First-principles data

The H interstitial (Hᵢ) in Al₂Ge₅O₁₃ (space group P2/m, no. 10) was studied in the study of a defect in DD-RSH-CAM (with r²SCAN+rVV10's lattice and size correction), where its defect's acceptor level by DD-RSH-CAM, above the valence-band top equals 5.64 eV, its defect's deepest level by DD-RSH-CAM, from the nearer band edge equals 0.17 eV, its interstitial hydrogen's donor level below the conduction-band bottom, by DD-RSH-CAM equals 0.17 eV and its formation energy of interstitial H⁺ at the valence-band top, from H2 gas, by DD-RSH-CAM equals -3.27 eV.